First-principles data

[r2SCAN+rVV10] triclinic C20H23N3O7 in P1: effective mass of electrons at an angle of 21° to the crystallographic a axis = 3.5 mₑ, electron effective mass at 8° from [10−1] = 4.5 mₑ
[r2SCAN+rVV10] triclinic C14H13F3O5 in P-1: me* at 9° from b = 2.3 mₑ, effective mass of electrons at an angle of 2° to the crystallographic a axis = 6.6 mₑ, electron effective mass at 2° from c* = 30 mₑ
[r2SCAN] hexagonal SrOHCl in P63mc: mn* parallel to the (001) plane = 0.42 mₑ, electron effective mass along the c axis = 0.44 mₑ
[r2SCAN+U] Ni(VO)2(PO4)2·4H2O in I4/m: mn* parallel to the (001) plane = 5.3 mₑ, electron effective mass along the c axis = 21 mₑ